First-principles data

| crystal | system | method | result |
|---|---|---|---|
| TS3 structure on the aqueous-phase pathway for Si–N scission of Si(CH₃)(NH₂)₂-NHSiH₃ (a molecular model of SiCN) by the H₂PO₄⁻ anion | 3 further explicit waters, etchant at 1 mol/L, associative path; at this point: Si-N breaks | ωB97M-V/SMD//B3LYP-D4 | WBI(Si–N_leaving) 0.14; partial charge on the central Si from IAO population analysis 1.72 e; intrinsic atomic orbital (IAO) charge of the departing nitrogen -0.99 e |
| second transition state in the aqueous cleavage of the Si-N bond of Si(CH3)(OH)2-NHSiH3 (a cluster model of SiCN) by F⁻ with NH4⁺ | 3 further explicit waters, etchant at 1 mol/L, its parts already together, associative path; at this point: H transfer | ωB97M-V/SMD//B3LYP-D4 | WBI(Si–N_leaving) 0.51; partial charge on the central Si from IAO population analysis 1.78 e; intrinsic atomic orbital (IAO) charge of the departing nitrogen -1.09 e |
| fourth intermediate in the aqueous cleavage of the Si-N bond of Si(NH2)2-NH in the ring Si(NH2)2NH(SiH2NH)3 (a cluster model of silicon nitride) by water (helped by H3PO4) | 3 further explicit waters, etchant at 1 mol/L, associative path; at this point: adduct | ωB97M-V/SMD//B3LYP-D4 | WBI(Si–N_leaving) 0.62; partial charge on the central Si from IAO population analysis 1.69 e; intrinsic atomic orbital (IAO) charge of the departing nitrogen -1.15 e |
| the intermediate in the aqueous cleavage of the Si-N bond of Si(CH3)3-NHSiH3 (a cluster model of SiCN) by OH⁻ with N(CH3)4⁺ | 3 further explicit waters, etchant at 1 mol/L, its parts already together, associative path; at this point: adduct | ωB97M-V/SMD//B3LYP-D4 | WBI(Si–N_leaving) 0.54; partial charge on the central Si from IAO population analysis 1.46 e; intrinsic atomic orbital (IAO) charge of the departing nitrogen -1.15 e; Si–O Wiberg index for the newly created bond 0.35 |